First-principles data

Pt3RhSe8 in R-3m by r2SCAN+rVV10 → avg. Bader charge (Pt) 0.17 e, avg. Bader charge (Rh) 0.33 e, avg. Bader charge (Se) -0.10 e
Ir4MnCa2Si3 in P-4m2 by r²SCAN → avg. Bader charge (Ca) 1.43 e, avg. Bader charge (Mn) 0.77 e, avg. Bader charge (Ir) -1.70 e, avg. Bader charge (Si) 1.06 e
HgAgNa2F8 in P-1 by r²SCAN → avg. Bader charge (Na) 0.92 e, avg. Bader charge (Ag) 1.54 e, avg. Bader charge (Hg) 1.61 e, avg. Bader charge (F) -0.62 e
C8H12N6NiO2S2 in P21/c by r2SCAN+rVV10 → avg. Bader charge (Ni) 1.40 e, avg. Bader charge (C) 0.78 e, avg. Bader charge (O) -1.31 e, avg. Bader charge (N) -1.43 e, avg. Bader charge (H) 0.09 e, avg. Bader charge (S) 1.27 e